(001)-oriented Cs$_{2}$Po$_{5}$ surface (C2/m, #12), 15.9 Å film | PBEsol | CBM depth below vacuum 3.16 eV